When Al2CuMn(1 1 0) [#123] (4.0 Å film) is calculated with LDA, the density of states within about 0.2 eV of the Fermi level is 0.570 states/eV per atom, the spin polarisation near the Fermi level is -42.81 % and the largest spin moment on one atom is 3.389 μB.
When Ta2NbSi6 [C222] is calculated with r2SCAN, the density of states within about 0.2 eV of the Fermi level is 0.334 states/eV per atom.
When AlC2Ti(10-10) [#166] (4.4 Å film) is calculated with PBE, the density of states within about 0.2 eV of the Fermi level is 0.484 states/eV per atom.
We ran BLYP on delta-NTi(1 1 0) (9.0 Å film) and found that its density of states within about 0.2 eV of the Fermi level is 0.432 states/eV per atom.
We ran PBEsol on AsBiInSb(11-20) [#160] (8.2 Å film) and found that its density of states within about 0.2 eV of the Fermi level is 0.370 states/eV per atom.
We ran PBEsol on face-centered cubic Ac and found that its density of states within about 0.2 eV of the Fermi level is 1.922 states/eV per atom.
When PdTe2(10-10) [#164] (10.5 Å film) is calculated with PBEsol (remark: doubtful), the density of states within about 0.2 eV of the Fermi level is 0.293 states/eV per atom.
We ran PBEsol on the (110) surface of MnFePdNi [P4mm] (5.7 Å film) and found that its density of states within about 0.2 eV of the Fermi level is 0.810 states/eV per atom, its spin polarisation near the Fermi level is -53.04 % and its largest spin moment on one atom is 3.951 μB.
We ran revPBE on a (0001) slab of NiRe3 (about 9 Å thick, with Pt for the outermost Ni) and found that its density of states within about 0.2 eV of the Fermi level is 0.591 states/eV per atom.
When NaCl-type SbSn(1 1 0) (8.6 Å film) is calculated with PBEsol, the density of states within about 0.2 eV of the Fermi level is 0.602 states/eV per atom.
When AlGaTi2(1 1 0) [#47] (9.3 Å film) is calculated with PBE, the density of states within about 0.2 eV of the Fermi level is 1.135 states/eV per atom.
We ran PBEsol on As2MoNb [#187] and found that its density of states within about 0.2 eV of the Fermi level is 0.705 states/eV per atom.